According to r2SCAN, for the best-conducting or the mean polarisation, BaZnSn (P63/mmc, hexagonal) (remark: above a zero of ε1 at 0.31 eV that is too damped to count) has an energy of the lowest plasmon for the best-conducting or the mean polarisation of 10.19 eV. According to r²SCAN, the (001) facet of LiCaZn (C2/m, monoclinic) has a work function of 2.77 eV. At the r²SCAN level, MgAl10O16 (Cm) shows an electronic permittivity by r2SCAN of 2.97. At the an optimally tuned hybrid (PBE-based, with a spin-orbit correction) level, Zr3GeO8 (I-42m, tetragonal) shows a calculated excess of the least direct gap over the band gap, by the optimally tuned hybrid of 0.18 eV. At the PBE0 level, BaBi2O6 (P-31m, trigonal) shows an electronic permittivity of 3.66, a lowest optical vibration at Γ of 83 cm⁻¹ and a highest vibration at Γ, with the longitudinal shift of 601 cm⁻¹. According to r²SCAN, the (201) facet of KAu3Cd2 (Cmcm, orthorhombic) has a surface energy of 0.61 J/m². At the AMSET without the carriers' screening of phonons (r2SCAN's bands fitted to HSE06's, with spin-orbit coupling) level, ScInS3 (Cmc21, orthorhombic) shows a share of polar phonons in the pure crystal's scattering of electrons at 900 K of 96 %, a ratio of the best axis's peak power factor with electrons at 900 K by AMSET to the worst axis's at that doping of 22.5, a peak power factor with electrons at 900 K by AMSET along the best axis of 16.8 μW/(cm K²), a conductivity with 10¹⁹ electrons per cm³ at 900 K by AMSET of 5 S/cm and a mobility with 10¹⁹ electrons per cm³ at 900 K by AMSET of 3 cm²/(V s). At the an optimally tuned hybrid (PBE-based) level, CaTa2O6 (Pnma, orthorhombic) shows a tuned share of exact exchange at short range of 24.7 % and a spread of the Wannier function that it's tuned on of 1.10 Å². At the r²SCAN level, Zr4BN (Imma) shows a shear modulus of 64 GPa and a Young's modulus of 164 GPa. At the r2SCAN+U level, Ni5ZrO4(BO3)2 (Pmc21, orthorhombic) shows a calculated band gap of 1.96 eV. At the r2SCAN+U, with HSE06's ε∞ level, Ba2GdCu3O6 (P4/mmm) shows a static permittivity of 15.6. At the r²SCAN level, M-GdNbO4 shows a free path beyond which half of the heat is carried at 300 K by the Boltzmann equation in r2SCAN of 19.9 nm and a share of the heat-carrying phonons' scattering that is by four-phonon collisions at 300 K by the Boltzmann equation in r2SCAN of 8.0 %. At the r²SCAN level, Sr2CaLa2Ti3O12 (P1, triclinic) shows a density of 5.33 g/cm³, an energy above competing phases of 40 meV/atom and a cohesive energy of 6.56 eV/atom. According to r²SCAN, Ti3Co4Ga (R-3m, rhombohedral) has a bulk modulus of 174 GPa. According to r²SCAN, Rh3Si5 (P21/c, monoclinic) has a free path beyond which half of the heat is carried at 300 K by the Boltzmann equation in r2SCAN of 100.5 nm and a share of the heat-carrying phonons' scattering that is by four-phonon collisions at 300 K by the Boltzmann equation in r2SCAN of 2.1 %. At the r2SCAN+rVV10 level, the (001) facet of CaB2C2 (I4/mcm, tetragonal) (remark: may be polar) shows a surface energy of 2.05 J/m².